Calculations on the Al primary knock-on atom (PKA) in AlSb (aluminium antimonide) in No. 216 (one 15.7 eV recoil event along [1 1 0.17] in a 144-atom cell at 0 K, 4-fold coordinated by Sb, launched 28° from the vector to a bonded neighbour, initial line of flight passing 0.5 Å from the Al atom 4.3 Å ahead) with HSE06 on r2SCAN geometries (remark: not checked against measurements) yield a trajectory's peak potential energy above that of the defect-free crystal of 13.68 eV.
With ωB97X-D3(BJ), we obtain for the transition state of the gas-phase oxidative addition Mo(EtCp)2 + Si2H6 → Mo(EtCp)2(SiH3)2 (along the triplet reaction coordinate) an interatomic distance of the Si–Si bond undergoing cleavage of 2.40 angstrom, a Mayer bond order of the breaking Si-Si bond of 0.77, a transition-state Mo-Si separation for the shorter forming bond of 2.72 angstrom, a Mayer bond order of the shorter forming Mo-Si bond of 0.46, a TS Mo-Si distance (longer forming bond) of 3.13 angstrom and a B_Mayer(Mo–Si) for the longer forming bond of 0.23.
With TASK, we obtain for V_O–S complex near the a-SiO2/a-InGaZnO4 interface (6.4 angstroms inside the InGaZnO4 (amorphous) from interface 1) (remark: one site in one model; includes a wider rearrangement of the stack; an unsure charge correction; the same calculation in HSE06 missed its lab check) a thermodynamic charge-state transition energy (+4/0) measured from the valence band top of amorphous InGaZnO4 of 1.03 eV.
Calculations on an H interstitial near the Al2O3/Al0.25Ga0.75N(0001) interface (a-Al2O3 on N-face Al0.25Ga0.75N(000-1), interface 2, 2.1 Å into the a-Al2O3, 1 O neighbours for q = +1, 2 Al for q = -1) with HSE06 (remark: one site in one model; a metastable level; its depth differs with its charge; this method missed its lab check; includes rebonding) yield an optical (vertical) defect level for charge 0 → -1, referenced to the valence band edge of Al0.25Ga0.75N of 3.59 eV, a structural relaxation energy after vertical charging, q = 0 to q = -1 of 2.29 eV and a mass-weighted structural difference between the equilibrium geometries in charge states 0 and -1 of 9.3 amu^½ Å.